DFT results

1. Mg3Cu3Ge (magnesium copper germanide) in R-3m, rhombohedral: AM05 formation energy per atom 0.07 eV/atom
2. K2PdO3 (potassium palladium oxide) in C2/m, monoclinic: LDA formation energy per atom -1.25 eV/atom
3. ScFBrI in R3m, rhombohedral: r2SCAN+D3(BJ) formation energy per atom -2.58 eV/atom
4. Au-Ga compound Au2Ga in P6_3/mmc, hexagonal: AM05 formation energy per atom -0.03 eV/atom
5. Ca-Pd-Bi compound CaPdBi in F-43m, cubic: MS-B86bl formation energy per atom -0.70 eV/atom
6. Au-Ag-Cu compound Au3AgCu2 in P4/mmm, tetragonal: SG4 formation energy per atom -0.06 eV/atom
7. Ge3Si4C7 in R3m, rhombohedral: vdW-DF3-opt2 formation energy per atom 0.02 eV/atom
8. Ba-In compound BaIn2 in P6/mmm, hexagonal: LDA formation energy per atom -0.53 eV/atom
9. ordered Sr0.5Ca0.5Al0.5Ga0.5 in F-43m, cubic: PBEsol formation energy per atom -0.26 eV/atom
10. PbSn2ZnTe4 (lead tin zinc telluride) in C2/m, monoclinic: HSE06 formation energy per atom -0.29 eV/atom
11. AlBiO4 (aluminum bismuth oxide) in Cmcm, orthorhombic: PBEsol formation energy per atom -1.62 eV/atom
12. BaCaLaNbO6 in I-4, tetragonal: r2SCAN formation energy per atom -3.24 eV/atom
13. MgLaNiSi2 (magnesium lanthanum nickel silicide) in I-4m2, tetragonal: MACE-MPA-0 (machine-learned potential) formation energy per atom -0.58 eV/atom
14. SrZnGa2O5 (strontium zinc gallium oxide) in C2, monoclinic: SevenNet-0+D3(BJ) (machine-learned potential) formation energy per atom -1.99 eV/atom
15. Al2B2P3Sb in R3m, rhombohedral: LDA formation energy per atom -0.18 eV/atom
16. CdSbO2Cl in P21/m: r2SCAN+D4 formation energy per atom -1.46 eV/atom